Computed values

At the r²SCAN level, the S_{N}–Sc_{Ga} center in α-GaN (charge +1, C3v symmetry, local vibrational mode: the highest of 2, 2-fold degenerate, in a phonon gap) shows a share of the mode's kinetic energy (on the defect's S) of 0.75, a share of the mode's kinetic energy (on a Ga 2.25 Å from the defect's S, the highest in share of 3 such) of 0.08, a share of the mode's kinetic energy (on a Ga 2.25 Å from the defect's S, the 2nd highest in share of 3 such) of 0.07 and a share of the mode's kinetic energy (on a Ga 2.25 Å from the defect's S, the 3rd highest in share of 3 such) of 0.07.
According to r²SCAN, the V_{Al}–Hᵢ center in theta-Al₂O₃ (space group C2/m, No. 12) (charge -1, Cs symmetry, local vibrational mode: the only one, mainly a stretch of O-H) has a share of the mode's kinetic energy (on the defect's H) of 0.94 and a share of the mode's kinetic energy (on an O 0.97 Å from the defect's H) of 0.06.